Computed values

GaAlN$_2$ (space group P3m1, #156), (11-20) facet, film 4.8 angstroms in thickness
functional: PBE
ionization energy: 5.44 eV

Al2O3 (space group R-3), neutral Al vacancy (site 1 of 3), 40-atom cell
functional: LDA
total spin moment m$_s$ of the cell: 3 μ_B
maximum atom-resolved spin moment: 0.367 μ_B